Calculated properties

r2SCAN gives AgCuAl2O4 [P-6m2] (remark: signs depend on the cell's orientation) a piezoelectric modulus d22 of 0.1 pC/N. r2SCAN+U predicts that V 2p3/2 core electrons in Mg2VO3 [P-3m1] has a VBM-referenced binding energy (BE) of 515.09 eV. r2SCAN+rVV10 and r2SCAN predicts that Al2S3 [Cmc21] has an elastic modulus c11 of 144 GPa, an elastic modulus c12 of 18.9 GPa, an elastic modulus c13 of 38.1 GPa, an elastic modulus c22 of 42.1 GPa, an elastic modulus c23 of 8.9 GPa and an elastic modulus c33 of 179 GPa. r2SCAN predicts that K2CdSn [Cmcm] (at 300 K) has a phonon frequency below which 50% of the heat is carried of 27 1/cm and a phonon frequency below which 90% of the heat is carried of 86 1/cm. HSE06 + spin-orbit coupling predicts that NbOI3 [C2] has a ratio of electrical conductivity to relaxation time at 900 K without doping of 0.0021 ×10¹⁸ per Ω m s. HSE06 gives UMoO5 [Pcca] an ε_inf of 5.23, a refractive index (RI) of 2.29, an optical birefringence of 0.158, a reflectance in the transparent region below the gap of 0.153 and an αe of 13.7 Å³ per formula unit. r2SCAN gives Er3CuSiS7 [P63] an elastic modulus c11 of 140 GPa, an elastic modulus c12 of 45.1 GPa, an elastic modulus c13 of 58.5 GPa, an elastic modulus c33 of 80.4 GPa and an elastic modulus c44 of 42.1 GPa. r2SCAN + spin-orbit coupling predicts that conduction electrons in MgGeF6 [R-3] has a S at carrier concentration 1e+18 cm⁻³ and T = 300 K of -438 uV/K, a S at carrier concentration 1e+19 cm⁻³ and T = 300 K of -245 uV/K and a S at carrier concentration 1e+20 cm⁻³ and T = 300 K of -87 uV/K. r2SCAN gives CrIr3 [Pm-3m] a net magnetization of 0.28 T and a spin polarisation P(EF) of 46 %. r2SCAN gives CaRh2Ge2 [I4/mmm] an average linear thermal expansion coefficient at 100 K of 6.8 ppm/K, an average linear thermal expansion coefficient at 200 K of 9.7 ppm/K, an average linear thermal expansion coefficient at 300 K of 10.5 ppm/K, an average linear thermal expansion coefficient at 400 K of 10.8 ppm/K, an average linear thermal expansion coefficient at 500 K of 10.9 ppm/K and an average linear thermal expansion coefficient at 700 K of 11.1 ppm/K. r2SCAN gives NaLa2OsO6 [P21/c] a vibrational free energy F_vib at T = 50 K of 57 meV atom⁻¹, a vibrational free energy F_vib at T = 100 K of 55 meV atom⁻¹, a vibrational free energy F_vib at T = 200 K of 44 meV atom⁻¹, a vibrational free energy F_vib at T = 298 K of 24 meV atom⁻¹, a vibrational free energy F_vib at T = 600 K of -73 meV atom⁻¹ and a vibrational free energy F_vib at T = 1000 K of -259 meV atom⁻¹. r2SCAN predicts that B20 PdGa has a superconducting transition temperature for μ* = 0.10 of 0.00 K and a superconducting transition temperature for μ* = 0.16 of 0.00 K.